* m-HfO₂, substitutional lutetium impurity at the hafnium site (LuHf), charge +1, spin 1, about C1 symmetry, nucleus: O with 3 Hf at 2.05 to 2.15 Å, 2.66 Å from the atom with the most spin: PBEsol on HSE06 geometries (remark: a lower, rearranged state exists) isotropic ¹⁷O hyperfine constant A_iso -2.59 MHz, uniaxial hyperfine constant b of the oxygen-17 nucleus (A∥ = a + 2b) -4.88 MHz, local spin population from Voronoi analysis 0.069 electrons
* alpha-Al2O3 (space group R-3c), Ge on Al's site next to Si on Al's site, charge +1, spin 1/2, about C1 symmetry, nucleus: O with 3 Al at 1.84 to 1.94 Å and 1 Ge at 2.14 Å, 2.14 Å from the atom with the most spin: PBEsol on HSE06 geometries (remark: this charge is never the stable one) isotropic ¹⁷O hyperfine constant A_iso -63.3 MHz, uniaxial hyperfine constant b of the oxygen-17 nucleus (A∥ = a + 2b) -12.3 MHz, ¹⁷O quadrupolar coupling constant CQ 2.33 MHz, local spin population from Voronoi analysis 0.080 electrons